DFT results

Sr6TaO8 [Fm-3m], -1% biaxial strain in the (001) plane; SevenNet-l3i5 (machine-learned potential); V/N 17.8 Å³/atom